HSE run on Fr₃CsPt₂H₄ in Amm2, (100) biaxial strain, ε = -1.5% finished: lowest optical phonon frequency at Γ (imaginary shown as negative) = 19.50 cm⁻¹
PET-OMAD-S (machine-learned potential) run on Na4CaSb2 in R-3m finished: lowest optical phonon frequency at Γ (imaginary shown as negative) = 61.66 cm⁻¹
HSE06+D3(BJ) run on W₃MoS₃Se₅ in P3m1, 3 GPa finished: lowest optical phonon frequency at Γ (imaginary shown as negative) = 27.88 cm⁻¹
PET-OMat-S (machine-learned potential) run on TiMo₂Ni₉ in Fmmm finished: lowest optical phonon frequency at Γ (imaginary shown as negative) = 92.96 cm⁻¹
GGA-PBEsol run on Sc3C in R-3m finished: lowest optical phonon frequency at Γ (imaginary shown as negative) = 43.30 cm⁻¹, basal-plane resistivity due to electron-phonon scattering at 300 K = 74.12 μΩ·cm, ρph(300 K) along c = 83.81 μΩ·cm, electron-phonon coupling strength λ = 0.374, electronic mean free path ℓ at 300 K = 3.203 nm
HSE run on LaMn₂Ga₂ in I4/mmm (remark: not the ground state) finished: lowest optical phonon frequency at Γ (imaginary shown as negative) = 100.6 cm⁻¹
GGA-PBEsol run on Pb₃ZnSeTe₃ in Cm, same cell size and shape as Cd₃ZnSeTe₃ finished: lowest optical phonon frequency at Γ (imaginary shown as negative) = 25.09 cm⁻¹
optB88-vdW run on CsCd₄P₂As in P4/mmm finished: lowest optical phonon frequency at Γ (imaginary shown as negative) = 37.51 cm⁻¹
HSE06+D3 run on PtN₂O₂ in R3̄m, 3 GPa finished: lowest optical phonon frequency at Γ (imaginary shown as negative) = 73.24 cm⁻¹
HSE run on Cd₃ZnTe₄ in Amm2, uniaxially strained by +3% along [100], zero transverse strain finished: lowest optical phonon frequency at Γ (imaginary shown as negative) = 33.69 cm⁻¹
PET-OMAD-S+D3(BJ) (machine-learned potential) run on Be₂Hg₂STe₃ in Pmm2 finished: lowest optical phonon frequency at Γ (imaginary shown as negative) = -29.48 cm⁻¹
LDA run on BiSCl in P3m1 finished: lowest optical phonon frequency at Γ (imaginary shown as negative) = 114.0 cm⁻¹
GGA-PBEsol run on Sc₂S₂O₆ClF in Pm finished: lowest optical phonon frequency at Γ (imaginary shown as negative) = 67.70 cm⁻¹, mean high-frequency relative permittivity = 3.243, polarization-averaged long-wavelength refractive index = 1.801
HSE run on Al₅N₄As in I4̄m2 finished: lowest optical phonon frequency at Γ (imaginary shown as negative) = 104.1 cm⁻¹
r2SCAN+rVV10 run on OsTlOCl₄ in C2/m, (100) biaxial strain, ε = +3% finished: lowest optical phonon frequency at Γ (imaginary shown as negative) = 35.65 cm⁻¹
r²SCAN run on Ba₂Mg₂SiGe in Pmc2₁ finished: lowest optical phonon frequency at Γ (imaginary shown as negative) = 58.53 cm⁻¹